r2SCAN+rVV10 run on pristine monoclinic HfO2(-111), surface Hf atom (bonded to 5 O, and to C of the adsorbate; 1.0 Å below the adsorbate-free surface's top heavy atom) beside reacted CF2 (split into CF (on Hf and O) and F (on Hf)), θ = 0.76 nm⁻² (remark: other products may be lower) finished: shortest Hf–O bond length = 2.01 Å, distance from Hf to its farthest bonded O neighbor = 2.27 Å, surface–adsorbate Hf–C bond length = 2.30 Å